With r2SCAN meta-GGA, we obtain for Pt13Ag3 (space group P-6m2) a density of states within about 0.4 eV of the Fermi level of 1.010 states/eV per atom.
With r²SCAN-L, we obtain for ZrFe2Zn20 (space group Fd-3m) a density of states within about 0.4 eV of the Fermi level of 0.321 states/eV per atom.
Calculations on Cu11Sb3 (space group Pm) with DFT (PBEsol) yield a density of states within about 0.4 eV of the Fermi level of 0.243 states/eV per atom.
With DFT (PBEsol), we obtain for Ir5VNb2 (space group Amm2) a density of states within about 0.4 eV of the Fermi level of 0.744 states/eV per atom, a spin polarisation near the Fermi level of 3.28 %, a shear modulus (Hill average) of 163.2 GPa, a Young's modulus (Hill average) of 416.4 GPa, a highest zone-centre vibration of the computed cell of 270.2 cm⁻¹ and a largest spin moment on one atom of 0.477 μB.
Calculations on BiPd6Ca (space group P4/mmm) with DFT (PBEsol) yield a density of states within about 0.4 eV of the Fermi level of 0.553 states/eV per atom.
With HSE12s, we obtain for Cl substituting for Se in Sc2CuSe4 (space group I41/amd) (1 in 16) a density of states within about 0.4 eV of the Fermi level of 0.337 states/eV per atom.
Calculations on La2OsRhSi4 (space group Pm) with MS1 yield a density of states within about 0.4 eV of the Fermi level of 0.364 states/eV per atom.
With mBEEF, we obtain for Ti3Ta2Ge3 (space group P63/mcm) a density of states within about 0.4 eV of the Fermi level of 0.677 states/eV per atom.
Calculations on Sb substituting for Sn in SnTe2 (space group I4/mmm) (1 in 10) with rev-vdW-DF2 yield a density of states within about 0.4 eV of the Fermi level of 0.570 states/eV per atom.
Calculations on GaCaBa (space group P4/nmm) with DFT (PBEsol) yield a density of states within about 0.4 eV of the Fermi level of 1.258 states/eV per atom.
With r²SCAN+rVV10, we obtain for Co2MnSi (space group P4/mmm) a density of states within about 0.4 eV of the Fermi level of 0.310 states/eV per atom and a largest spin moment on one atom of 3.148 μB. Measurements on Co2MnSi (Heusler, Fm-3m) find an ordered moment of 3.57 μB (for Mn).
Calculations on a neutral Cu-on-Ge antisite defect in Cu5Ge (space group C2/m) (simulation box of 36 atoms) with DFT (PBEsol) yield a density of states within about 0.4 eV of the Fermi level of 0.313 states/eV per atom.
With DFT (PBEsol), we obtain for a neutral Mg-site vacancy in Ga3Mg (space group I4/mmm) (simulation box of 36 atoms) a density of states within about 0.4 eV of the Fermi level of 0.389 states/eV per atom.
Calculations on Ta replacing Hf in NiZrHf2 (space group P4/mmm) (1 of 16 replaced) with HSE06 hybrid DFT yield a density of states within about 0.4 eV of the Fermi level of 0.761 states/eV per atom.
With r²SCAN+SOC, we obtain for a neutral Sn-site vacancy (site 3 of 3) in Sn3Ge7Si6 (space group Cm) (simulation box of 32 atoms) a density of states within about 0.4 eV of the Fermi level of 0.131 states/eV per atom.
With r²SCAN+D3(BJ), we obtain for a neutral K-site vacancy in CuAgK2F6 (space group I4/mmm) (simulation box of 30 atoms) (remark: doubtful: the cells may differ in a second way, such as a distortion that only some of them made, so their differences needn't come from the stated change) a density of states within about 0.4 eV of the Fermi level of 0.298 states/eV per atom.